Calculated properties

| Compound | Space group | Case | Theory | Remark | Result |
|---|---|---|---|---|---|
| rutile tin(IV) oxide | P4₂/mnm | Liᵢ, charge state +1 | HSE06 (partly with r²SCAN force constants) + T-matrix | not checked against measurements; the defect's scattering is probably a little low; a charged defect's resonance can depend on the cell's size | lowest resonant phonon-scattering frequency (sharp or broad, from the scattering phase shifts) 2.7 THz |
| one F atom replacing one O atom in a-InGaZnO₄ at a reduced density of 5.24 g/cm³ | - | on a host O site, original nearest neighbours Zn (1.86 Å), Zn (1.89 Å) and In (2.05 Å) | HSE06 | a learned potential made the glass; not checked against measurements; one site in one model | Fermi level, counted upwards from the conduction band minimum, at which the ion takes two electrons and parts into a neutral O vacancy and a distant ion (charge +1) 0.28 eV |
| amorphous In-Ga-Zn oxide (In:Ga:Zn = 1:3:2) | - | O vacancy with one H 4.2 Å away (charge 0; as H on metal; the missing O was bonded to 2 In and 1 Ga; the metals nearest to the vacant site are Ga at 1.9 Å, Zn at 1.9 Å, Zn at 2.3 Å, In at 3.1 Å and Ga at 3.8 Å) | LAK on r²SCAN geometries | not checked against measurements; a learned potential made the glass; this form is never the stable one in HSE06 | standard deviation of the whole ESR pattern from In, Ga and H hyperfine splittings 24.6 mT; standard deviation of the whole ESR pattern from In, Ga and H hyperfine splittings (without the nucleus that adds most) 9.3 mT; participation ratio of the spin (as a share of a cell of about 170 atoms) 0.053 |
| ZnSe (space group F-43m) doped with 3.4×10²⁰ cm⁻³ N occupying 1.56% of the Se sublattice | - | periodic neutral impurities, r2SCAN lattice of the undoped host, spin-orbit coupling neglected | LAK on r²SCAN geometries | not checked against measurements | band velocity relative to the undoped band's (corrected for the array's band folding, at the Fermi surface) 0.96; spectral weight kept by the unfolded band (at the Fermi surface) 96 %; share of the band on N (at the Fermi surface) 2.4 %; share of the band on the replaced atom before doping (at the Fermi surface) 1.2 % |
| amorphous Ga-Zn-O with Ga:Zn = 1:2 | - | O atom (bonded to 2 Ga and 1 Zn; 3.23 Å from the defect) at interstitial H (charge +1; as a hydroxyl; nearest metals Ga at 2.3 Å, Zn at 2.4 Å, Ga at 2.4 Å, Ga at 2.6 Å and Zn at 2.7 Å) | r²SCAN | such values missed their lab check; a learned potential made the glass | quadrupole coupling C_Q of ¹⁷O 5.68 MHz; field-gradient asymmetry η 0.52 |
| (-111) surface of monoclinic HfO₂, hydroxylated with 2.3 terminal and 2.3 bridging OH per nm² | - | reaction OH* + N2H4 → NHNH2* + H2O (surface group's replacement), A_cell = 1.31 nm² | HSE06-D3(BJ)//r²SCAN+rVV10 | not checked against measurements; the barrier may be largely the molecule's release from another site | activation barrier (from the adsorbed state) 0.94 eV; transition-state energy (relative to the separated reactants) -0.78 eV; reverse barrier (from the adsorbed products) 0.12 eV; overall barrier (largest rise from any state to a later one, desorption included) 1.53 eV |
| amorphous In-Ga oxide (In:Ga = 1:2) | - | Ga atom (bonded to 5 O; 3.10 Å from the defect) at interstitial H (charge -1; as a hydroxyl; nearest metals Ga at 2.4 Å, In at 2.8 Å, Ga at 2.9 Å, Ga at 3.1 Å and Ga at 3.4 Å) | r²SCAN | not checked against measurements; a learned potential made the glass; metals trap two of the electrons, and in HSE06 such forms are almost never as stable as charge +1; without the cell's charged background, about 0.2 eV higher per unit of positive charge; with the core hole its sign may differ | initial-state Ga 1s binding-energy shift (relative to its element's mean in the defect-free film) 0.15 eV; initial-state Ga 1s binding-energy shift (relative to the same atom without the defect) 0.04 eV |
| diamond (carbon) | - | (O(C) + O(C)) complex, charge -1, spin 1/2, about Cs symmetry, nucleus: C with 4 C at 1.49 to 1.55 Å, 1.49 Å from the atom with the most spin | DD-PBE0 on HSE06 geometries | - | isotropic ¹³C hyperfine coupling a -21.3 MHz; axial ¹³C hyperfine coupling b (A∥ = a + 2b) 0.95 MHz; net spin on the atom (in its Voronoi cell) -0.004 electrons |
| amorphous SiO₂ with 4.1 OH/nm² | - | band of the O-H stretch of OH bonded to Si (2 modes per cell) at the reacting site after the step O-H* + O-HfBr3* → (O)2HfBr2* + HBr (earlier: HfBr4 binds at O-H and loses Br as HBr), 1.5 nm² per periodic cell | r²SCAN+rVV10 | such values missed their lab check in r2SCAN+rVV10; one small patch, and a learned potential made the glass; the product may have lower forms | harmonic wavenumber (intensity-weighted mean) 3826 cm-1; anharmonic wavenumber (Morse estimate) 3639 cm-1; harmonic wavenumber with D in place of H 2786 cm-1 |
| wurtzite GaN with As on 2.08% of the anion sites | - | stress-free, Ga48N47As cell | HSE06 on r²SCAN+rVV10 geometries | this method missed its lab check | calculated band gap (counting any defect levels) 2.7 eV |
| wurtzite AlN | P63mc | C on N's site next to C on N's site, charge -1, spin 1/2, about Cs symmetry, nucleus: Al with 2 N at 1.89 Å and 2 C at 1.94 to 1.97 Å, 1.97 Å from the atom with the most spin | PBEsol on HSE06 geometries | - | quadrupole coupling eQVzz/h of ²⁷Al -3.53 MHz; net spin on the atom (in its Voronoi cell) 0.042 electrons |
| saturated GaAs(110) with one Ga–OH bond per topmost Ga and one As–H bond per topmost As | - | band of the O-H stretch of hydrogen-bonded OH bonded to Ga (one mode per cell) at the reacting site after the step O-H* + MoO2Cl2 → O-MoO2Cl* + HCl, 1.4 nm² per periodic cell | rev-vdW-DF2 | the product may have lower forms | mean length of the stretching bonds 0.982 Å |
| amorphous In-Zn-O with In:Zn = 1:1 | - | Zn atom (bonded to 4 O; 3.83 Å from the defect) at interstitial H (charge +1; as a hydroxyl; nearest metals In at 2.6 Å, In at 2.6 Å, In at 2.8 Å, Zn at 2.9 Å and Zn at 3.1 Å) | r²SCAN | such values missed their lab check; a learned potential made the glass | quadrupole coupling C_Q of ⁶⁷Zn 34.0 MHz; field-gradient asymmetry η 0.33 |
| rhombohedral yttrium oxide fluoride | R-3m | Re(Y) | r²SCAN with HSE06 band edges | a charge may not be stable; the carriers may be the host's own; a further charge may be stable | lowest stable charge -4 e |
| AlI₃ on Al₃Ti(110) with Al termination and an F precoverage of 15.0 per nm² | - | slab cell with a surface area of 1.4 nm² | r²SCAN+rVV10//rev-vdW-DF2 | the same calculation in rev-vdW-DF2 missed its lab check on clean surfaces; the surface itself rearranges; it may split as it lands; an adsorbed state may be short-lived; the layer has a lower arrangement that the search missed; may include a further rebuilding of the surface; it binds differently on the clean surface | change in adsorption energy from the clean surface (positive if weaker) 1.07 eV |
| Os (osmium) | P6₃/mmc | vacancy-mediated Pt diffusion, replacing osmium, with an osmium-site vacancy as its partner | r²SCAN | - | Bader charge of Pt (at the transition state) -0.47 e; magnetic moment of Pt (at the transition state) 0 μB; relaxation volume (at the transition state) 0.2 Å³; shortest Pt-Os distance (at the transition state) 2.69 Å |
| hydroxylated wurtzite ZnO(0001), with 5.6 bridging OH per nm² | - | surface Zn atom (bonded to 4 O; 1.3 Å below the adsorbate-free surface's top heavy atom; one of 2 alike) beside the adsorbed product of the step OH* + H2S → SH* + H2O, coverage 0.92 per nm² | HSE06 ΔSCF on r²SCAN+rVV10 geometries | its lab check passed, but had no case like this; the slab has an unscreened polarization field; the slab's own field lowers the top's lines by roughly 0.2 eV against the substrate's; the product may have lower forms | core-level Zn 2p3/2 binding-energy shift (relative to the substrate's own line) 0.72 eV |
| reaction Cu(hfac)2(g) + [Al(N(CH3)2)3]2(g) + 13/2 H2(g) → CuAl(s) + Al(N(CH3)2)2(hfac)(g) + 4 CH3NCH2(g) + CH3CCH(g) + C2H4(g) + 2 H2O(g) + 6 HF(g) | - | hfac: hexafluoroacetylacetonate | ωB97M(2) with measured sublimation enthalpies and rev-vdW-DF2's formation energy of the solid | the same calculation in ωB97M-V missed its lab check | reaction enthalpy at 298 K 1.77 eV |
| Si₃H₈* dissociation to SiH₃SiHSiH₃* + H* over Si-precovered, Si-terminated tetragonal WSi₂(112) (9.6 adatoms/nm²) | - | slab cell with a surface area of 1.24 nm² | r²SCAN+rVV10//rev-vdW-DF2 | the same calculation in rev-vdW-DF2 missed its lab check on clean surfaces' barriers | activation barrier from the adsorbed reactant 0.32 eV; energy of the transition state relative to the gas-phase reactant -0.42 eV |
| interstitial Rh in amorphous As₂Se₃ | - | -1 charge state, Fermi level at the middle of the gap, averaged over supercells using the most stable site in each | r²SCAN+rVV10 on r²SCAN geometries | not checked against measurements; a learned potential made the glass; the guest binds to a flaw of the glass in some cells | solution energy (against bulk Rh) -0.71 eV; solution energy (against a free Rh atom) -6.50 eV |
| bare Rh(111) | - | ordered monolayer of the phosphonic acid C18H39O3P (R-PO(OH)2 → RPO3* + H2, R = octadecyl) | rev-vdW-DF2 | this kind of calculation missed its lab check | packing density with the lowest energy per molecule (out of 3.22, 4.02 and 4.6) 4.02 molecules/nm² |
| gaseous SiCl(NH2)3 | - | name: triaminochlorosilane | G0W0@ωB97X-D3(BJ)//ωB97X-D3(BJ) | - | binding energy of occupied level 7 (counted from the highest, with levels of like energy grouped) 14.5 eV; binding energy of occupied level 8 (counted from the highest, with levels of like energy grouped) 14.9 eV; binding energy of occupied level 9 (counted from the highest, with levels of like energy grouped) 16.7 eV; binding energy of occupied level 10 (counted from the highest, with levels of like energy grouped) 17.2 eV; binding energy of occupied level 11 (counted from the highest, with levels of like energy grouped) 18.1 eV |
| amorphous Ga-Zn-O with Ga:Zn = 5:1 | - | Ga atom (with a share of the trapped electrons; neighbours O at 1.86, 1.86 and 1.91 Å; nearest metal Ga at 2.40 Å; 1.43 Å from the defect) at an O vacancy (charge 0; the missing O was bonded to 3 Ga; nearest metals Ga at 1.4 Å, Ga at 1.6 Å, Ga at 2.6 Å, Ga at 3.3 Å and Ga at 3.3 Å) | HSE06 on r²SCAN geometries | such values missed their lab check; a learned potential made the glass; includes a lasting rearrangement of the glass | quadrupole coupling C_Q of ⁷¹Ga -26.3 MHz; field-gradient asymmetry η 0.73 |
| gaseous MgPh2 | - | name: diphenylmagnesium | binary-encounter-Bethe (BEB) theory on G0W0 levels//ωB97X-D3(BJ) | not checked against measurements | total electron-impact ionization cross section at 10 eV 0.993 Å²; total electron-impact ionization cross section at 12 eV 3.12 Å²; total electron-impact ionization cross section at 15 eV 7.20 Å²; total electron-impact ionization cross section at 20 eV 14.3 Å²; total electron-impact ionization cross section at 30 eV 24.0 Å²; total electron-impact ionization cross section at 50 eV 31.2 Å² |